With SOGGA, we obtain for CoCuP (space group P4/nmm) an E_form of -0.4 eV per atom.
With DFT-PBEsol, we obtain for ZnHgMg2Te4 (space group P3m1) an E_form of -0.5 eV per atom.
With rev-vdW-DF2, we obtain for ZnHg2CdTe4 (space group Amm2) an E_form of -0.2 eV per atom.
Calculations on tetragonal AISe with MS-PBEl yield an E_form of -0.4 eV per atom. Experiment gives it a formation enthalpy of -241.8 kJ/mol.
Calculations on IrLiS2 (space group P3m1) with PET-OMat-S (machine-learned potential) yield an E_form of -0.7 eV per atom.
Calculations on kesterite SnZnAgCuS4 with DFT-HSE06 yield an E_form of -0.5 eV per atom.
With PBEsol+SOC, we obtain for Pt2Ta (space group I4/mmm) (remark: doubtful: it includes the strain energy of another functional's geometry) an E_form of -0.7 eV per atom.
Calculations on Ir3Ru3MoTi (space group P4mm) with mBEEF yield an E_form of -0.4 eV per atom.
Calculations on ZnAgSO4F (space group C2/c) with PBEsol+D3 yield an E_form of -1.4 eV per atom.
With DFT-PBEsol, we obtain for PdSr3As4 (space group Immm) an E_form of -0.9 eV per atom.
Calculations on ZnMgSe2 (space group R-3m) with DFT-HSE06 yield an E_form of -1.0 eV per atom.
With DFT-HSE06, we obtain for Ga2CdZr (space group P4/mmm) an E_form of -0.4 eV per atom.
Calculations on AlTa2 (space group P-62m) with DFT-HSE06 yield an E_form of -0.1 eV per atom. Experimentally, AlTa2 (P42/mnm) has a formation enthalpy of -34.2 kJ/mol (298 K, Knudsen effusion mass spectrometry).
With RPA@r²SCAN, we obtain for ZrTi2O6 (space group Cm) an E_form of -3.3 eV per atom.
Calculations on Al3In3PAs5 (space group P3m1) with DFT (LDA) yield an E_form of -0.3 eV per atom.
Calculations on RhNb2Ta3 (space group P4/mmm) with DFT-r2SCAN yield an E_form of -0.2 eV per atom.
With DFT-r2SCAN, we obtain for Pt4ZnCuAl2 (space group Cmmm) an E_form of -0.8 eV per atom.
Calculations on In3PtLa (space group I4mm) with optB88-vdW yield an E_form of -0.6 eV per atom.
Calculations on CoLuBN (space group P4/nmm) with DFT-PBEsol yield an E_form of -1.2 eV per atom.
Calculations on Sr6Si2N (space group Fm-3m) with DFT-r2SCAN yield an E_form of -0.4 eV per atom.
Calculations on Sn6S5Te (space group C2/m) with r²SCAN-L (remark: doubtful: it includes the strain energy of another functional's geometry) yield an E_form of -0.4 eV per atom.
Calculations on Ga2InP2As (space group P1) with DFT-HSE06 yield an E_form of -0.4 eV per atom.
With DFT-r2SCAN, we obtain for B4As3P (space group P-43m) an E_form of -0.2 eV per atom.
Calculations on Al6Si5 (space group R-3c) with DFT-r2SCAN yield an E_form of 0.1 eV per atom.